Compound, Case, Theory, Remark, Result
holmium-doped tetragonal HfO2 (space group P42/nmc) with Ho on 12.5% of its cation sites and compensating vacancies on 3.12% of its O sites, "stress-free, one quasi-random Hf28Ho4O62 cell", r2SCAN+rVV10, "this method missed its lab check; the tetragonal cell is distorted, and is tetragonal only on average", energy above the polar orthorhombic phase (Pca2_1) -9.0 meV per formula unit
hydroxylated (0001) surface of wurtzite ZnO with 5.6 bridging OH groups per nm², "surface O atom (bonded to H and 2 Zn; accepting an H bond from O; 0.2 Å above the adsorbate-free surface's top heavy atom) beside reacted ZnEt2 (split into C2H5Zn (on O) and C2H5 (on Zn)), coverage 0.92 per nm²", PBEsol ΔSCF on r2SCAN+rVV10 geometries, "its lab check passed, but had no case like this; the slab has an unscreened polarization field; the slab's own field lowers the top's lines by roughly 0.2 eV against the substrate's; other products may be lower", "O 1s BE (vs. E_vac of the adsorbate-free surface, one-point calibration to experiment) 534.68 eV; O 1s CLS relative to the substrate component 1.15 eV"
dissociation of adsorbed Ti(CH3)Cl2 into adsorbed Ti(CH3)Cl and Cl on Si/Ti-terminated C54 TiSi2(131) (a < b < c setting), -, RPBE//rev-vdW-DF2, this method puts whole depositions too far uphill, energy of reaction with all species adsorbed separately -0.11 eV
bare Mo(110) surface, "C atom (bonded to 3 H and N; C-N 1.45 Å) of intact adsorbed Mo(NMe2)4, coverage 0.89 per nm²", r2SCAN on r2SCAN+rVV10 geometries, "partly dissociated, with a bond stretched by over 18%; the hole is probably overscreened in this small cell; a charge-transfer final state, so the main line may lie higher", "Bader atomic charge q(C) in the core-hole final state, hole charge counted -0.77 e; increase in the adsorbate's Bader electron population with the core hole (an overestimate of the charge transfer) 0.86"
pristine α-Al2O3(0001), "Ga atom (bonded to 3 Cl, and to 3 O of the surface) of intact adsorbed GaCl3, coverage 0.73 per nm²", r2SCAN on r2SCAN+rVV10 geometries, -, "Q_Bader of Ga (ground state) 1.82 e; Bader atomic charge q(Ga) in the core-hole final state, hole charge counted 2.11 e; increase in the adsorbate's Bader electron population with the core hole (an overestimate of the charge transfer) 0.35"
ferroelectric Pca2_1 HfO2(111) film sandwiched between Ru(0001) electrodes under short-circuit conditions, "6 cation planes thick, hcp Ru strained to fit the film, abrupt single-domain model, polarization counted from cubic fluorite, with 1/2 N added for each outermost cation at its top interface, at the top electrode", LDA on r2SCAN+rVV10 geometries, the same calculation in r2SCAN+rVV10 missed its lab check; includes any change in the interface's bonding, n-type Schottky barrier for P away from the electrode relative to P toward it -0.04 eV
"amorphous mixed oxide of indium, gallium and zinc in the atomic proportions 1:2:1", "O atom (bonded to 2 Ga and 1 Zn; 3.97 Å from the defect) at an O vacancy holding one H (charge +1; as H on metal; the missing O was bonded to 2 Ga and 1 Zn; nearest metals Ga at 1.7 Å, Zn at 2.2 Å, Ga at 2.9 Å, Ga at 3.0 Å and Zn at 3.3 Å)", LAK on r2SCAN geometries, such values missed their lab check; a learned potential made the glass; includes a lasting rearrangement of the glass, NQCC C_Q for ¹⁷O -4.39 MHz
hydroxylated m-ZrO2(001) at a bridging OH coverage of 7.5 nm⁻², "N atom (in C9H17N2Zr; bonded to 2 C and Zr) of the adsorbed product of the step O-H* + ZrCp(NMe2)3 → O-Zr(C5H5)(NMe2)2* + HNMe2, coverage 0.93 per nm²", PBEsol ΔSCF on r2SCAN+rVV10 geometries, "its lab check passed, but had no case like this; the product may have lower forms", "N 1s BE (vs. E_vac of the adsorbate-free surface, one-point calibration to experiment) 402.44 eV"